HfO$_2$ + 6.25 at.% Sr + 12.5 at.% Nb (cation basis), orthorhombic Pbca, antipolar, zero stress, one Hf$_{26}$Nb$_4$Sr$_2$O$_{64}$ special quasirandom structure (SQS) | DFT (LDA) (remark: not checked against measurements) | shortest cell edge in the pseudocubic setting: 4.965 Å | median of the three pseudocubic lattice parameters: 5.019 Å | longest pseudocubic axis: 5.193 Å